Pt5SiBi [P4/mmm] / rMS-RPBEl (remark: doubtful: the average over energy may be far from the value at the Fermi level itself, and can even change the other way) / N(E) within ~0.4 eV of E_F: 0.445 states/eV per atom
monoclinic WMo2Al8 [No. 12], Ga_Al defect (next to 8 Al, 3 Mo and 1 W), site fraction 1/24 / HSE12s / N(E) within ~0.4 eV of E_F: 0.110 states/eV per atom
rhombohedral Na4BaAs2 [No. 166], neutral v_As defect, supercell size: 28 atoms / DD-PBE0 / computed width of the largest electronic gap close to E_F: 0.522 eV / computed highest occupied to lowest unoccupied eigenvalue gap: 0.000 eV / total spin magnetic moment of the cell: 1 μ_B / maximum site-projected spin moment: 0.033 μ_B
W3GeSi5 [Fmm2] / MS-B86bl / N(E) within ~0.4 eV of E_F: 0.132 states/eV per atom
vacancy-ordered double perovskite rubidium hexabromotitanate(IV) / r2SCAN meta-GGA / polycrystalline shear modulus in the Voigt-Reuss-Hill approximation: 7.25 GPa / polycrystalline Young's modulus (Hill): 18.52 GPa / elastic stiffness constant C11: 20.09 GPa / elastic stiffness constant C12: 10.67 GPa / elastic stiffness constant C44: 9.69 GPa / ν_H: 0.276
orthorhombic Mn2Pt5Zn [No. 55] / HSE06 hybrid DFT / N(E) within ~0.4 eV of E_F: 0.324 states/eV per atom / spin polarization P close to the Fermi level: 11.35 % / maximum site-projected spin moment: 4.343 μ_B
tetragonal ordered In0.5Al0.5Se [No. 140], (1 0 0) facet, 8.1 Å thick film / SG4 / computed energy gap: 0.00 eV
monoclinic Co4B3 [No. 15], neutral v_Co defect (site 1 of 2), supercell size: 42 atoms / r2SCAN+rVV10 / N(E) within ~0.4 eV of E_F: 0.608 states/eV per atom / spin polarization P close to the Fermi level: -39.62 % / total spin magnetic moment of the cell: 21.16 μ_B / maximum site-projected spin moment: 1.253 μ_B
Nb2NiSi2 [Immm] / PBEsol+DMFT / maximum long-time d-shell magnetic moment in the paramagnetic phase: 0.034 μ_B / largest instantaneous d-shell magnetic moment: 1.723 μ_B
monoclinic ZrNbNO3 [No. 4], (1 0 0) facet, 5.0 Å thick film / MACE-MPA-0 (machine-learned potential) / surface formation energy: 1.11 J/m²
rhombohedral LaHCl2 [No. 160] / r2SCAN+D3(BJ)-ATM+SOC / conduction-band effective mass: 3.57 m_e
tetragonal YGe2TaO8 [No. 82], neutral v_O defect (site 1 of 2), supercell size: 24 atoms / HSE06 hybrid DFT / computed width of the largest electronic gap close to E_F: 3.316 eV / computed highest occupied to lowest unoccupied eigenvalue gap: 3.316 eV
orthorhombic TiNiCu4Al2 [No. 47], neutral Ni_Ti defect, supercell size: 32 atoms / r2SCAN meta-GGA / N(E) within ~0.4 eV of E_F: 0.509 states/eV per atom
orthorhombic Hf3Ru4Ge [No. 47], As_Ge defect, site fraction 1/4 / TM / N(E) within ~0.4 eV of E_F: 0.295 states/eV per atom
Cs2SnHgBr6 [Fm-3m], neutral Sn interstitial, 40-atom cell / r2SCAN+D3(BJ) (remark: doubtful: the moment doesn't fit the electron count, so bands are partly filled on this k-mesh) / total spin magnetic moment of the cell: 1 μ_B / maximum site-projected spin moment: 0.433 μ_B
trigonal Zn3S2Te [No. 156], (11-20) facet, 7.9 Å thick film / r2SCAN+rVV10+SOC / electron affinity (EA): 3.49 eV
Pt4Zn3Ga [I4/mmm], (100) surface, 4.0 Å film / HISS / computed energy gap: 0.00 eV
orthorhombic CuGa2AsSe2 [No. 36], (0 1 0) facet, 10.3 Å thick film / HSEsol / electron affinity (EA): 3.84 eV
D0a TiCu3, (1 0 0) facet, 6.4 Å thick film / r2SCAN+D3(BJ) / N(E) within ~0.2 eV of E_F: 0.941 states/eV per atom
ScNi, film, in (110) orientation,, slab thickness of about 9 Å / DFT-LDA / N(E) within ~0.2 eV of E_F: 0.667 states/eV per atom
tetragonal beryllium hydride [No. 122], (1 1 0) facet, 5.6 Å thick film / DFT (PBEsol) / electron affinity (EA): 3.69 eV
triclinic Be4Sn4P6BiSb [No. 1] / r2SCAN meta-GGA / conduction-band effective mass: 0.37 m_e
Ru2IrO6, film, in (0001) orientation,, ~8 Å thick ({111} of the parent cubic lattice), outermost O replaced by Se / PBEsol+SOC / N(E) within ~0.2 eV of E_F: 0.634 states/eV per atom / maximum site-projected spin moment: 1.108 μ_B / maximum on-site orbital magnetic moment (absolute value): 0.094 μ_B
orthorhombic V5Ir [No. 65], (1 0 0) facet, 8.5 Å thick film / r2SCAN meta-GGA / N(E) within ~0.2 eV of E_F: 0.915 states/eV per atom